DFT results

A neutral Te atom on Si's site in adsorbate-free P-terminated Si(001) surface with 2×1 periodicity (cell cross-section 2.36 nm² parallel to the surface) was studied in RPBE//r2SCAN+rVV10 (remark: r2SCAN+rVV10 missed its lab check; includes a rearrangement of the surface), where its segregation energy from the ninth atomic layer to the fourth atomic layer (between the dimer rows) (negative if favourable) equals -0.33 eV.